compound & symmetry & case & functional & remark & phonon frequency at 50% cumulative lattice thermal conductivity [THz] & phonon mean free path (MFP) at which cumulative κ reaches 50% of the total [nm] \\
\hline
3C-SiC & F-43m & Sr on C's site, charge +4, no free-carrier scattering, 1e20 defects/cm³, 300 K, relaxation-time approximation & PBEsol (partly with r2SCAN force constants) + T-matrix and Boltzmann transport & the same calculation in r2SCAN missed its lab check on dopants that give free carriers; the defect's scattering is probably a little low; from a small supercell, whose images affect the defect strongly; rough, as an atom is too loosely held to be harmonic & 3.9 & 400 \\